| crystal | case | theory | Wiberg index for the niobium–fluorine bond | Nb–oxo bond order (Wiberg) | smallest Nb–O(hydroxide) Wiberg bond index (WBI) | maximum niobium–hydroxide bond order (Wiberg) | lowest Nb–H2O bond order (Wiberg) | largest Wiberg index between niobium and any aqua ligand |
|---|---|---|---|---|---|---|---|---|
| [NbOF(OH)2(H2O)2] (solvent: water) | singlet state, distorted octahedral geometry | ωB97M-V/SMD//B3LYP-D4 with no outer waters | 0.59 | 1.83 | 0.80 | 0.86 | 0.17 | 0.27 |